W3V (No. 71) | PBEsol | isotropic shear modulus μ (Hill approximation): 129.2 GPa | isotropic Young's modulus in the Voigt–Reuss–Hill (VRH) scheme: 338.2 GPa | VRH Poisson's ratio: 0.309 | isotropic aggregate VP: 5.289 km/s | transverse elastic wave velocity in the polycrystal: 2.783 km/s | Debye temperature ΘD from the average sound velocity: 375.7 K
Y4Zn3Al (Pmmm), neutral C interstitial, 32-atom cell | SG4 | electronic DOS in a window of about ±0.4 eV centered on the Fermi energy: 0.779 states/eV per atom
NiIrHf (No. 11) | r2SCAN | mean atomic volume: 15.6 Å³ per atom
MnB2SnO6 (R-3), neutral Sn vacancy, 40-atom cell | r2SCAN | total spin moment ms of the cell: 16 μB | maximum spin magnetic moment on a single atom: 3.857 μB
Au2Pd5Te (No. 139) | r2SCAN | electronic DOS in a window of about ±0.2 eV centered on the Fermi energy: 0.601 states/eV per atom
CuPt5Co4 (No. 123) | r²SCAN+rVV10 (remark: doubtful: it includes the strain energy of another functional's geometry) | E_form: -0.16 eV/atom
ZnMg5Hg2Cd2Se10 (No. 6) | vdW-DF3-opt2 (remark: doubtful: it includes the strain energy of another functional's geometry) | alloy formation enthalpy from the R3m parent compounds CdHgZn3Se5 and CdHgMg3Se5: 3.927 meV atom⁻¹
La2CaO2 (No. 139) | PBEsol | electronic DOS in a window of about ±0.2 eV centered on the Fermi energy: 1.046 states/eV per atom | isotropic shear modulus μ (Hill approximation): 15.95 GPa | isotropic Young's modulus in the Voigt–Reuss–Hill (VRH) scheme: 40.70 GPa | c11: 77.11 GPa | c12: 13.51 GPa | c13: 18.04 GPa
ZnLaPS (No. 166), Zn_La^{0}, 32-atom simulation cell | HSE06 | calculated largest energy gap near the Fermi level: 1.002 eV | calculated gap between the highest occupied and lowest unoccupied levels: 0.000 eV
PbZnCa(10-10) slab (No. 186), thickness t = 12.2 Å | r²SCAN-L (remark: doubtful) | vacuum work function: 3.94 eV
Ag2CaSe2 (No. 164) | HSE06 | calculated bandgap: 1.50 eV
V5Ge (Cmmm), (010) surface, 6.1 Å film | optB88-vdW | vacuum work function: 5.05 eV
Mo4Hf2CN5 (No. 5), V_N^{0} (site 2 of 3), 36-atom supercell, elemental reference states | HSE06 (remark: doubtful: it includes the strain energy of another functional's geometry) | energy of formation: 2.60 eV
BiGaIr2Nb2 (No. 122) | PBEsol+DMFT | calculated bandgap: 0.47 eV
CuAlSTe (I212121), Sn substituting for Al, 1 in 8 | PET-OMAD-S (machine-learned potential) | substitution energy E_sub: 1.69 eV
GaZnPdRh(110) slab (No. 99), thickness t = 10.7 Å | HSE06 | vacuum work function: 4.81 eV